Simulation summary

hexagonal PtYAs [P6₃/mmc], relaxed using the r2SCAN functional
functional: PBEsol + Boltzmann transport with a constant mean free path
remark: the same calculation in r2SCAN missed its lab check; so anisotropic that a polycrystal's value can lie far from the mean
ordinary weak-field Hall coefficient at 295 K (negative if electron-like) (field along a): -5.83 ×10⁻¹⁰ m³/C
ordinary weak-field Hall coefficient at 295 K (negative if electron-like) (field along c): 21.3 ×10⁻¹⁰ m³/C
ordinary weak-field Hall coefficient at 295 K (negative if electron-like) (averaged over directions): 3.21 ×10⁻¹⁰ m³/C

amorphous oxide with a metal composition of In:Ga:Zn = 1:2:1, O atom (bonded to 4 In at 2.07 to 2.35 Å), sample 1, generated by quenching, no defect introduced
functional: r2SCAN with semicore states
remark: such values missed their lab check; a learned potential made the glass
quadrupole coupling C_Q of ¹⁷O: 2.99 MHz

zinc-blende GaAs, Cu-on-Ga substitution paired with the As vacancy, charge-state-specific ground-state geometry
functional: DFT (r2SCAN)
relaxation volume (charge +1, Fermi level at the valence band top): 13.0 Å³
relaxation volume (charge +1, Fermi level at the conduction band bottom): 30.7 Å³
slope of the formation energy with tensile biaxial strain in the (001) plane (charge +1, Fermi level at the valence band top): -67 meV/%
slope of the formation energy with tensile strain under uniaxial stress along [110] (charge +1, Fermi level at the valence band top, minimum over orientations): -50 meV/%
slope of the formation energy with tensile strain under uniaxial stress along [110] (charge +1, Fermi level at the valence band top, maximum over orientations): -16 meV/%

amorphous gallium zinc oxide with an atomic Ga:Zn ratio of 2:1, O atom (bonded to 2 Ga and 1 Zn; 3.52 Å from the defect) at an O vacancy (charge 0; the missing O was bonded to 3 Ga; nearest metals Ga at 1.4 Å, Ga at 1.6 Å, Ga at 2.3 Å, Zn at 3.2 Å and Ga at 3.3 Å)
functional: HSE06 on r2SCAN geometries
remark: such values missed their lab check; a learned potential made the glass
quadrupole coupling C_Q of ¹⁷O: 6.27 MHz

wurtzite GaN, Al interstitial, q = +3, without phonon-carrier scattering, orientational average
functional: HSE06 (partly with r2SCAN force constants) + T-matrix and Boltzmann transport
remark: the same calculation in r2SCAN missed its lab check on dopants that give free carriers; the defect's scattering is probably a little low
lattice thermal conductivity at 300 K (1e17 defects/cm³): 237 W/(m K)
lattice thermal conductivity at 300 K (1e18 defects/cm³): 228 W/(m K)
lattice thermal conductivity at 300 K (1e19 defects/cm³): 173 W/(m K)
lattice thermal conductivity at 300 K (1e20 defects/cm³): 78.1 W/(m K)

shorted thin-film capacitor of wurtzite-structured Al₀.₆₇Sc₀.₃₃N(0001) with Ti-terminated TiN(111) as top and bottom electrodes, 8 cation planes thick, ordered alloy with zigzag chains of the rarer cation, rock-salt TiN strained to fit the film, abrupt single-domain model, with 1/3 N removed for each outermost cation at its top interface, polarized toward the top interface
functional: LDA on r2SCAN+rVV10 geometries
remark: not checked against measurements; the electrode is strained by up to 5.6%
shift of the top interface's electron barrier from the stoichiometric interface's: -1.10 eV

interstitial H in amorphous In-Ga-Zn oxide (In:Ga:Zn = 3:1:2), charge -1, as a hydroxyl whose O is bonded to Ga at 1.92 Å, In at 2.24 Å, In at 2.27 Å, with the next O 1.46 Å from H
functional: DFT (r2SCAN)
remark: a learned potential made the glass; this method's wavenumbers just missed their lab check
harmonic O-H stretch wavenumber: 2285 cm-1
O-H bond length: 1.041 Å
Bader charge of H: 0.63 e

cleavage of hydrogen from surface-bound CH₃NH, with CH₃N and H both staying adsorbed, on Al₃Ta(110) terminated by aluminum
functional: optB88-vdW//rev-vdW-DF2
remark: not checked against measurements
reaction energy (each species adsorbed separately): 0.29 eV

hexagonal InPdY [P6̄2m], relaxed using the r2SCAN functional
functional: PBEsol + Boltzmann transport with a constant mean free path
remark: the same calculation in r2SCAN missed its lab check; may not be converged; so anisotropic that a polycrystal's value can lie far from the mean
ordinary weak-field Hall coefficient at 295 K (negative if electron-like) (field along a): 1.38 ×10⁻¹⁰ m³/C
ordinary weak-field Hall coefficient at 295 K (negative if electron-like) (field along c): 6.77 ×10⁻¹⁰ m³/C
ordinary weak-field Hall coefficient at 295 K (negative if electron-like) (averaged over directions): 3.18 ×10⁻¹⁰ m³/C

hydroxylated monoclinic ZrO₂(1̄11) with 4.5 bridging OH nm⁻², reaction Hf(MeCp)2Me2 → Hf(MeCp)2Me* + Me* (Hf(MeCp)2Me2 = dimethylbis(methylcyclopentadienyl)hafnium), 1.33 nm² surface unit cell, gas-phase pressure of 10 Pa
functional: transition-state theory on ωB97M-V//r2SCAN+rVV10
remark: r2SCAN+rVV10 missed its lab check on sticking probabilities; with estimated vibrations
log10 of the rate constant of the reaction from the adsorbed state in s⁻¹ (250 °C): 5.5

H₂F₃⁻ attack on a Si(OH)₃-OSiH₃ cluster representing SiO₂ with Si–O bond rupture in aqueous medium, plus 3 explicit H2O, etchant conc. 1 M, proceeding associatively
functional: B3LYP-D4/C-PCM
remark: this method missed its lab check
Gibbs energy rise at 25 °C (between the two points that set ωB97M-V's barrier): 56.9 kJ/mol

hydroxylated (001) surface of monoclinic HfO₂ with 7.6 bridging OH groups per nm², band of the bend of OH bonded to two Hf (the highest in wavenumber of 3 such; 3 modes per cell) at the reacting site before the step O-H* + HfCl4 → O-HfCl3* + HCl, supercell cross-section 1.1 nm²
functional: DFT (PBEsol)
remark: not checked against measurements; rough, from few k-points
infrared intensity (per cell, summed over both in-plane directions): 520 km/mol

the gas-phase dissociative electron attachment e⁻ + MoH4 → MoH3 + H⁻
functional: CCSD(T)//ωB97X-D3(BJ)
remark: not checked against measurements
thermochemical threshold energy at 0 K: 1.73 eV

bare NiAl(110), C atom (bonded to 3 H and N; one of 4 alike) of intact adsorbed SiH2(NMe2)2, coverage 1.08 per nm²
functional: r2SCAN on r2SCAN+rVV10 geometries
Bader charge of C (ground state): 0.34 e
range of the initial-state C 1s shifts over the like atoms (highest less lowest): 0.18 eV

amorphous SiO2 of ordinary density, built by bond switching, one Kr atom, at one cell's bottleneck, in a ring of 10 Si and 10 O atoms, centred 2.59 Å from the nearest atom of the undisturbed glass, closest contact Kr to O 2.85 Å
functional: transition-state theory on r2SCAN+rVV10
remark: this method missed its lab check on average over such films; the glass is a bond-switching model; uncertain by an order of magnitude or more; this model of silica is too open, and so too permeable
log10 of the permeability in mol/(m s Pa) (that cell's, dilute gas, 25 °C): -25.9
log10 of the permeability in mol/(m s Pa) (that cell's, dilute gas, 200 °C): -21.6
log10 of the permeability in mol/(m s Pa) (that cell's, dilute gas, 400 °C): -19.4
log10 of the permeability in mol/(m s Pa) (that cell's, dilute gas, 900 °C): -17.1

electron-attachment-induced fragmentation of vapor-phase SiHFBrI into SiHFI⁻ and neutral Br
functional: CCSD(T)//ωB97X-D3(BJ)
remark: not checked against measurements
thermochemical threshold energy at 0 K: 1.59 eV

gaseous MoCl2(OH)⁻, anion of: dichloro(hydroxo)molybdenum
functional: ωB97M-V//ωB97X-D3(BJ)
ground-state spin multiplicity: 5

dissociation of ZrF₃Cl into ZrF₂Cl and F in the gas phase
functional: CCSD(T)//ωB97X-D3(BJ)
remark: not checked against measurements
bond dissociation energy at 0 K: 6.67 eV

Zr-alloyed SrTiO₃ perovskite with 1 Zr on the Ti sublattice per 4 formula units, P1, fully optimized at zero pressure
functional: r2SCAN+rVV10
remark: not checked against measurements; its symmetry isn't settled
mean bond length of Sr: 2.738 Å
shortest bond of Sr: 2.548 Å
effective coordination number of Sr: 10.7
largest displacement of Sr from its ideal site: 0.12 Å
mean bond length of Zr: 2.070 Å
shortest bond of Zr: 2.060 Å

amorphous oxide with a metal composition of In:Ga:Zn = 3:1:1, O atom (bonded to 3 In; 2.59 Å from the defect) at an O vacancy (charge +2; the missing O was bonded to 2 In and 2 Zn; nearest metals In at 2.0 Å, Zn at 2.3 Å, Zn at 2.3 Å, In at 3.0 Å and Zn at 3.4 Å)
functional: DFT (r2SCAN)
remark: such values missed their lab check; a learned potential made the glass; includes a lasting rearrangement of the glass
quadrupole coupling C_Q of ¹⁷O: 3.23 MHz
field-gradient asymmetry η: 0.09

AlN(10-10), with one F on each top Al and one H on each top N, after adsorbing 2.2 HF per nm², reaction HF(g) → HF(surface, split or whole), 0.93 nm^2 surface supercell
functional: r2SCAN+rVV10
remark: not checked against measurements; a rebuilt layer, which a real surface needn't reach
mean reaction energy (from zero up to this coverage): -1.07 eV
mean reaction energy (from 1.1 per nm² up to this coverage): -1.59 eV

rutile SnO₂ [P4₂/mnm], As-on-Sn substitution, defects of charge +1 at 1×10²⁰ cm⁻³, no scattering by free electrons or holes, mean over crystal directions
functional: PBEsol (partly with r2SCAN force constants) + T-matrix and Boltzmann transport
remark: the same calculation in r2SCAN missed its lab check on dopants that give free carriers; the defect's scattering is probably a little low
lattice thermal conductivity at 300 K (with only the defect's force-constant change): 33.9 W/(m K)

gas-phase reaction InBr3(PH3) → InBr3 + PH3
functional: a collision-limit estimate on r2SCAN-D4//PBE0-D3(BJ)
remark: not checked against measurements
log10 of an upper bound on the high-pressure rate constant in s⁻¹ (200 °C): 10.0
log10 of an upper bound on the high-pressure rate constant in s⁻¹ (300 °C): 11.3
log10 of an upper bound on the high-pressure rate constant in s⁻¹ (400 °C): 12.1

initially bare Pt(111), after adsorbing 15.0 Br per nm², removal of one surface atom as PtBr2(g), 0.80 nm² cell
functional: rev-vdW-DF2//r2SCAN+rVV10
remark: not checked against measurements; a rebuilt layer, which a real surface needn't reach; an upper bound
removal energy (at the easiest site found, with any ligands taken from the surface): 2.40 eV